DFT results

Within RPBE on rescaled r2SCAN geometries, an added hydrogen atom in amorphous Ta₅₀C₂₅N₂₅ (averaged over cells, excluding ZPE) (remark: not checked against measurements; the chain of hops may not join up in DFT; a cell of the glass isn't fully settled; the settled glass's own saddles weren't calculated, which makes the barrier unsure; for H in metallic glasses such barriers are mostly above the measured ones; a learned potential made the glass) is found to have an activation energy Qp for permeation from gaseous H₂ on a per-atom basis of 1.12 eV and an activation energy of the diffusion coefficient of 1.41 eV.